Compound  System  Theory  Remark  Result
subsurface interstitial B under the Mo(110) surface  1.8 B atoms/nm², most stable site 2.15 to 4.3 Å deep  rev-vdW-DF2  this method missed its lab check on pure metals  absorption energy (B taken from gaseous BH3 minus 3/2 H2, negative if exothermic) 0.45 eV; energy relative to B on the surface 1.39 eV
first intermediate in the aqueous cleavage of the Si-N bond of Si(NH2)3-N(CH3)SiH3 (a cluster model of SiCN) by F⁻  3 further explicit waters, etchant at 1 mol/L, associative path; at this point: adduct  ωB97M-V/SMD//B3LYP-D4  -  Si-N Wiberg bond order (bond to the leaving group) 0.70; intrinsic atomic orbital charge on the central Si 1.73 e; intrinsic atomic orbital charge on the leaving N -1.00 e; Si-F Wiberg bond order (new bond) 0.38